Computed values

1. Ti3B2C2 (R-3m): r²SCAN+rVV10 volume 9 Å³ per atom
2. Ni$_2$RbCsF$_6$ (P4/mmm, tetragonal): r²SCAN+U calculated least direct gap 4.82 eV
3. Na2H(BH4) (Pmc21): PBEsol, quasi-harmonic to first order mean linear thermal expansion at 300 K by PBEsol 60.7 10⁻⁶/K, mean Grüneisen parameter at 300 K by PBEsol 1.26
4. LaH(CN$_2$) (Cmcm, orthorhombic): r²SCAN+rVV10 formation energy -0.9 eV per atom
5. Ba$_7$O$_4$I$_6$ (P$\bar{1}$, triclinic): r²SCAN+rVV10 density 4.79 g/cm³, cohesive energy 4.56 eV/atom
6. Cu$_6$BaO$_8$ (Fm$\bar{3}$m, cubic): r²SCAN (remark: the magnetic order is undecided) largest atomic moment 0.37 μB, magnetisation 0.00 T, size of the spin polarisation at Fermi level 62 %, lead of parallel spins over the best other order -5 meV per magnetic atom
7. Pt$_5$TiSc$_2$ (P4/mmm, tetragonal): GGA-PBE formation energy -1.0 eV per atom
8. Al$_3$Os$_9$Y$_2$Lu$_4$ (R$\bar{3}$m, rhombohedral): r²SCAN density 14.00 g/cm³, cohesive energy 6.53 eV/atom, states at Fermi level 0.83 per eV per atom
9. Mn6FeIrGe (Pmn21): r²SCAN volume 14 Å³ per atom
10. ScTm$_3$S$_6$ (R3, rhombohedral): r²SCAN density 5.07 g/cm³
11. CoPd3 (Pnma): r²SCAN density 11.01 g/cm³, energy above competing phases 39 meV/atom, cohesive energy 4.24 eV/atom, states at Fermi level 0.61 per eV per atom
12. ScK$_2$RbF$_6$ (P2$_1$/c, monoclinic): r²SCAN magnetic moment 0.0 μB per atom
13. Cu2CdI4 (I-42m): r²SCAN+rVV10 density 5.53 g/cm³, energy above competing phases 29 meV/atom, cohesive energy 2.59 eV/atom
14. SnHgK$_2$Te$_4$ (I$\bar{4}$2m, tetragonal): r²SCAN+rVV10 volume 34 Å³ per atom
15. Co$_2$ZnO$_3$ (Cc, monoclinic): r²SCAN density 5.47 g/cm³, energy above competing phases 79 meV/atom, cohesive energy 4.51 eV/atom
16. NaMo2O4 (P-1): DD-r²SCANH with spin-orbit coupling calculated band gap 1.0 eV